{"compound": "NaPuTeSe", "space_group": "R3m", "method": "r2SCAN+rVV10", "field gradient Vzz (Se) [×10²¹ V/m²]": -1.11, "field gradient's asymmetry (Se)": 0.66}
{"compound": "Fe3Ge", "space_group": "I4/mmm", "method": "DFT-r2SCAN", "field gradient Vzz (Ge) [×10²¹ V/m²]": 0.57, "field gradient's asymmetry (Ge)": 0.00, "quadrupole coupling size (Ge) [MHz]": 2.72, "highest NQR line (Ge) [MHz]": 0.454}
{"compound": "α-Mg3Bi2", "space_group": "P-3m1", "method": "r2SCAN+rVV10", "field gradient Vzz (Bi) [×10²¹ V/m²]": 11.0, "field gradient's asymmetry (Bi)": 0.00, "quadrupole coupling size (Bi) [MHz]": 113, "highest NQR line (Bi) [MHz]": 18.8}
{"compound": "Mg6In5Bi", "space_group": "Cmmm", "method": "DFT-r2SCAN", "field gradient Vzz (Bi) [×10²¹ V/m²]": -25.6, "field gradient's asymmetry (Bi)": 0.14, "quadrupole coupling size (Bi) [MHz]": 261, "highest NQR line (Bi) [MHz]": 43.4}